Q: What does r2SCAN meta-GGA give for Y2Mg2Cu3 (space group #12)?
A: The Cu–Cu nearest-neighbor distance is 2.39 Å, the Mg–Cu nearest-neighbor distance is 2.58 Å and the Y–Cu nearest-neighbor distance is 2.72 Å.